Simulation summary

## [Ce(HO₂)₃(H₂O)₄]⁺ in aqueous solution, roughly bicapped square antiprismatic, singlet, ligand bound by 3 O and 3 OH, protonated at coordinated O ×3; ligand, in any protonation state: peroxide
B3LYP-D4/C-PCM with 12 explicit outer waters results
mean bond length from Ce to the ligand's O: 2.252 Å
mean bond length from Ce to the ligand's OH: 2.514 Å
mean bond length from Ce to water: 2.619 Å
number of hydrogen bonds donated to the outer waters: 11
number of hydrogen bonds accepted from the outer waters: 8